Calculated properties

compound & symmetry & method & result \\
\hline
Rb3Cu2Cl7 & Ccce & r2SCAN+U+rVV10 & energy above hull 0.0 meV/atom; density 3.36 g/cm³ \\
Fr2FeTe2 & Ibam & r2SCAN+rVV10 & largest spin moment within a sphere 3.40 μB \\